Computed values

magnesium aluminum oxide (MgAl₂O₄) (Cmcm, no. 63), substitutional P impurity at the O site (P_O) (next to 2 Al and 2 Mg), sublattice concentration 1/40 | BEEF-vdW | substitution energy: 9.27 eV
beta-LaYbS₃, substitutional Ca impurity at the La site (Ca_La), sublattice concentration 1/6 | DFT-r2SCAN (remark: doubtful) | substitution energy: 1.92 eV
thortveitite-type Sc₂Ge₂O₇, substitutional P impurity at the Ge site (P_Ge), sublattice concentration 1/6 | DFT-r2SCAN (remark: doubtful) | substitution energy: 0.20 eV
Sc2Co3Si (P63/mmc), Ge substituting for Si, 1 in 6 | DFT-HSE06 | substitution energy: 0.64 eV